Calculated properties

NaCrSe2 [R-3m] by GGA-PBEsol -> calculated largest energy gap near the Fermi level 0.746 eV, calculated ε(lowest unoccupied) − ε(highest occupied) 0.746 eV
Cd3 S2 Se2 Zn1 [P3m1] by HSE06@PBE -> calculated largest energy gap near the Fermi level 1.522 eV, calculated ε(lowest unoccupied) − ε(highest occupied) 1.522 eV
Ge3N4 [P31c] by HSE03 -> calculated largest energy gap near the Fermi level 3.489 eV, calculated ε(lowest unoccupied) − ε(highest occupied) 3.489 eV
Al1 As6 Ga5 [P3m1] by DFT-LDA -> calculated largest energy gap near the Fermi level 0.336 eV, calculated ε(lowest unoccupied) − ε(highest occupied) 0.336 eV
Ge2S3Se, sheet by GGA-PBE -> calculated largest energy gap near the Fermi level 0.235 eV, calculated ε(lowest unoccupied) − ε(highest occupied) 0.235 eV
Mg4 O5 Zn1 [I4/m] by HSE06@PBE -> calculated largest energy gap near the Fermi level 5.238 eV, calculated ε(lowest unoccupied) − ε(highest occupied) 5.238 eV
In2 O3 [Pbcn] by PBE0 -> calculated largest energy gap near the Fermi level 3.194 eV, calculated ε(lowest unoccupied) − ε(highest occupied) 3.194 eV; vs lab value: In2 O3 (cubic, Ia-3): band gap 2.8 eV
Ge1 Si3 [Cmcm], neutral Si-on-Ge antisite, calculated in a cell of 32 atoms by HSE06@PBE -> calculated largest energy gap near the Fermi level 1.041 eV, calculated ε(lowest unoccupied) − ε(highest occupied) 1.041 eV
Be1 S3 Se1 Zn3 [R3m] by HSE03 -> calculated largest energy gap near the Fermi level 2.901 eV, calculated ε(lowest unoccupied) − ε(highest occupied) 2.901 eV
Cu2GaAlSe4 [I-4], neutral Se interstitial, 40-atom cell by PBE0 -> calculated largest energy gap near the Fermi level 2.533 eV, calculated ε(lowest unoccupied) − ε(highest occupied) 2.533 eV; vs lab value: undoped CuAl0.5Ga0.5Se2 (alloy): band gap 2.21 eV (single crystal, 10 K, from A exciton series, wavelength-modulated reflectivity)
GeSiO4 [I-4] by GGA-PBE -> calculated largest energy gap near the Fermi level 4.652 eV, calculated ε(lowest unoccupied) − ε(highest occupied) 4.652 eV
Ca2 P2 Zn1 [I4/mmm], Na-for-Ca substitution, 1 in every 10 substituted by mBJ -> calculated largest energy gap near the Fermi level 1.087 eV, calculated ε(lowest unoccupied) − ε(highest occupied) 0.000 eV
Br8 Cs4 Fe1 Li1 [P4/mmm], neutral missing Cs atom, calculated in a cell of 28 atoms by PBE0 (remark: doubtful: the result may have an error that comes from the set-up or the analysis) -> calculated largest energy gap near the Fermi level 1.133 eV
Ge1 O4 Zr1 [P4/nbm] by mBJ -> calculated largest energy gap near the Fermi level 4.835 eV, calculated ε(lowest unoccupied) − ε(highest occupied) 4.835 eV
zinc-blende SiGe [F-43m], In substituting for Si, 1 in 27 by DFT-LDA -> calculated largest energy gap near the Fermi level 0.364 eV, calculated ε(lowest unoccupied) − ε(highest occupied) 0.000 eV; vs lab value: Si0.5Ge0.5 (alloy, amorphous): optical gap 1.45 eV (film, hydrogenated a-Si,Ge:H, about 50 at.% Ge, glow discharge, Tauc plot)
gahnite (ZnAl2O4), In-for-Al substitution, 1 in every 8 substituted by HSE06@PBE -> calculated largest energy gap near the Fermi level 5.058 eV, calculated ε(lowest unoccupied) − ε(highest occupied) 5.058 eV